Simulation summary

formula; symmetry; functional; energy of formation [eV per atom]
Ag4GaSn; Imma; DFT-r2SCAN; 0.05
BaPd2Si; P63/mmc; DFT-r2SCAN; -0.70
monoclinic Fe1 O5 Pb1 Pu1; C2/c; r2SCAN+U; -2.19
monoclinic Ni3 S4 Si1; C2; DFT-r2SCAN; -0.50
rhombohedral Ag2 Br6 Ca1 Sr1; R3; r2SCAN+rVV10; -1.55
trigonal Cs1 F6 Li1 Nb1; P312; DFT-r2SCAN; -3.24
orthorhombic Al1 B4 Y1; Cmmm; DFT-r2SCAN; -0.54
monoclinic Ce1 Na3 S6 Sn2; C2/m; DFT-r2SCAN; -1.23
trigonal Al2 Mn1 Ni3; P-3m1; DFT-r2SCAN; -0.55
triclinic Cu1 H12 N4 O8 Re2; P-1; r2SCAN+U+rVV10; -0.96
rhombohedral Al12 Mg16 Pd1; R3m; DFT-r2SCAN; -0.06
tetragonal Br5 Pd1 Rb2; P4/mmm; r2SCAN+rVV10; -1.22
rhombohedral Hf1 Rh4 Zn3; R-3m; DFT-r2SCAN; -0.69
Rb3KBr4; Cmmm; r2SCAN+rVV10; -1.98
monoclinic H6 Mg1 Na4; Cc; DFT-r2SCAN; -0.23
rhombohedral Ag4 Mg1 Sr1 Zn2; R-3m; DFT-r2SCAN; -0.12
trigonal Ca1 Cu8 Zn3; P3m1; DFT-r2SCAN; -0.02
monoclinic Ag2 Ce1 Cs2 Te4; C2/m; r2SCAN+rVV10; -1.06
hexagonal Mn6 Mo6 P7; P-6; DFT-r2SCAN; -0.56
hexagonal ordered YSe0.25S0.75; P6_3/mmc; DFT-r2SCAN; -2.21
C20H20MnN2O8; P-1; r2SCAN+rVV10; -0.39
RbSrNpBr6; P-31c; r2SCAN+rVV10; -2.07
tetragonal B2 Ga1 Rh5 Zr2; P4/mbm; DFT-r2SCAN; -0.87
tetragonal Cd1 Rb2 Si1 Te4; I-42m; r2SCAN+rVV10; -0.75
orthorhombic Br5 Ca2 Rb1; Immm; r2SCAN+rVV10; -2.22
tetragonal Au3 Ca2 Cu1 Ge4; P-4m2; DFT-r2SCAN; -0.43
monoclinic Cl6 Fe1 Tl1 Y1; C2; r2SCAN+U+rVV10; -1.81
triclinic Fe2 Ir5 Rh5; P-1; DFT-r2SCAN; -0.07
cubic Mg1 Sr12 Zn6; Im-3; DFT-r2SCAN; -0.12
orthorhombic Ca1 H1 N1; Pnma; DFT-r2SCAN; -0.93
monoclinic N4 Sr3 W1; C2/c; DFT-r2SCAN; -1.18
Y2HfSi2; P4/mbm; DFT-r2SCAN; -0.72